Computed values

formula; case; method; remark; result
H-terminated 4H-SiC(0001); reaction Cl(g) + H* → HCl(g) (abstraction by a radical) at a surface Si atom, 0.98 nm² cell; RPBE//r2SCAN+rVV10; not checked against measurements; "reaction energy (from the separated reactants to the separated products) -0.79 eV; reaction energy (from the separated reactants to the adsorbed products, before desorption) -0.79 eV; desorption energy of the gaseous product 0.01 eV"
reaction SiH* → H* + Si* on Si-terminated Mo3Si(110) precovered with 8.9 C per nm²; 1.35 nm² cell; RPBE//rev-vdW-DF2; "not checked against measurements; the surface itself rearranges; the layer rearranges into a higher form than its reference, and a lower one may exist; an adsorbed atom has sunk below the surface; an adsorbed state may be short-lived; may include a further rebuilding of the surface"; reaction energy (each species adsorbed separately) -0.21 eV
SiI2N(CH3)2(ads) → SiIN(CH3)2(ads) + I(ads) on HfSi(210) (Si termination, b < c < a setting); -; r2SCAN+rVV10//rev-vdW-DF2; not checked against measurements; reaction energy (each species adsorbed separately) -0.42 eV
Re(0001) with 3.8 O per nm² on its terrace; etch step *ReO2 + *O → ReO3(g) (the Re is an adatom, and takes O from the terrace), 1.05 nm² cell; rev-vdW-DF2//r2SCAN+rVV10; "not checked against measurements; the open-shell product is less sure"; "reaction energy (to the separated products) 4.91 eV; desorption energy of the gaseous product 4.28 eV; desorption energy of the gaseous product (from its lowest adsorbed form found) 4.45 eV"
AlN(0001) surface with spectator H adatoms away from the reaction site; "reaction C2H5* → H* + C2H4(g) (β-hydride elimination; the group's β H atom goes to a surface Al atom that is two bonds from its site) at two neighbouring top atoms (Al-C2H5 and Al-H), H on three top atoms in four, 1.00 nm² cell"; ωB97M-V//r2SCAN+rVV10; not checked against measurements; "reaction energy (to the separated products) 2.09 eV; reaction energy (to the adsorbed products, before desorption) 0.92 eV; desorption energy of the gaseous product 1.16 eV"
HCOOH* → COOH* + H* on Rh(211) already carrying 2.8 × 10¹⁴ CH2CHCH2/cm²; 1.07 nm² cell; r2SCAN+rVV10//rev-vdW-DF2; "not checked against measurements; the slab's lower magnetic state isn't used"; reaction energy (each species adsorbed separately) -0.80 eV
dissociation of adsorbed Ir(CH2CHCH2) into adsorbed Ir(CH2CHCH) and adsorbed H on the Si-terminated (011) surface of IrSi (b < a < c setting) precovered with 15.3 Si per nm²; 1.57 nm² cell; RPBE//rev-vdW-DF2; "this method puts whole depositions too far uphill; the surface itself rearranges; an adsorbed state may be short-lived; the layer is metastable"; reaction energy (each species adsorbed separately) 0.35 eV
Si0.5Ge0.5(100)-(2×1):Cl (one Cl per dimer atom); "etch step (*Ge)GeCl3 + H(g) → *Ge• + GeHCl3(g) (H• breaking the last Ge-Ge back bond; once the site has reacted with 2 Cl2), at a site with one Ge that starts bonded to Cl at 2.17, Cl at 2.17, Cl at 2.19 and Ge at 2.57 Å, whose 2.57 Å bond breaks, 1.22 nm² cell"; r2SCAN+rVV10; "not checked against measurements; includes the strain of a crowded layer; may include the relief of strain in an etched pit; one random arrangement of the alloy"; "reaction energy (from the separated reactants to the separated products) -2.89 eV; reaction energy (from the separated reactants to the adsorbed products, before desorption) -3.24 eV; desorption energy of the gaseous product 0.35 eV"
CH3CHC(ads) → CH2CHC(ads) + H(ads) on tetragonal MoSi2(110) (Mo/Si termination); -; r2SCAN+rVV10//rev-vdW-DF2; not checked against measurements; reaction energy (each species adsorbed separately) 0.18 eV
CF4(ads) → CF3(ads) + F(ads) on the W(110) surface; -; rev-vdW-DF2; not checked against measurements; reaction energy (each species adsorbed separately) -1.69 eV
the reaction H2O* + F* → HF* + OH* on Al/Cu-terminated θ-CuAl2(101); -; r2SCAN+rVV10//rev-vdW-DF2; not checked against measurements; reaction energy (each species adsorbed separately) 0.72 eV
the reaction Zr(CH3)* → Zr* + CH3* on Al-terminated D023-ZrAl3(110); -; optB88-vdW//rev-vdW-DF2; this method puts whole depositions too far uphill; reaction energy (each species adsorbed separately) 0.35 eV
the reaction HCl* → Cl* + H* on Ni-terminated δ-Ni2Si(100) (axes b < a < c) precovered with 2.9 PF3 per nm²; 1.05 nm² cell; RPBE//rev-vdW-DF2; not checked against measurements; reaction energy (each species adsorbed separately) -1.01 eV
reaction HfCp2Cl2* + H* → HfCpCl2* + CpH* on Hf/N-terminated HfN(100); -; rev-vdW-DF2; this method puts whole depositions too far uphill; reaction energy (each species adsorbed separately) -0.90 eV
loss of one H atom from adsorbed CH2OH to the surface, forming CHOH* and H*, on Al-terminated Ni2Al3(10-11); -; rev-vdW-DF2; not checked against measurements; reaction energy (each species adsorbed separately) 0.43 eV
α-cristobalite SiO2(101) with 4.9 single silanols per nm²; "reaction O-La(iPrCp)2* + O3 → O-La(iPrCp)(iPrCpO3)* (oxidant's insertion; following O-H* + La(iPrCp)3 → O-La(iPrCp)2* + iPrCpH; the grafted La is bonded to two O and two OH of the surface), 1.63 nm² cell"; HSE06-D3(BJ)//r2SCAN+rVV10; "not checked against measurements; other bonds change too; the reference surface relaxed to a lower form"; reaction energy (from the separated reactants to the product) -2.58 eV